Calculated properties

## clean MgO(100) after replacing O with 2 F at 0.7 nm⁻², recoil ejection of MgF2 from the surface, 11.7 eV recoil along the outward surface normal applied to MgF2 as a unit, bridging ligands included, 4 Mg-O and 5 F-Mg surface bonds, Mg 1.41 Å beneath the topmost atom, 1.41 nm² supercell, T = 0 K, single MD trajectory
r2SCAN molecular dynamics results
backward pull on the MgF2 unit 110.67 fs into the trajectory: 0.61 eV/Å